Formula	Space group	Theory	Lowest zone-centre optic mode frequency (negative when imaginary) [1/cm]
Mo₂S₂SeTe	#156	PET-MAD-S 1.6+D3(BJ) (machine-learned potential)	28.40
RhCo₃	#36	SevenNet-0 (machine-learned potential)	102.4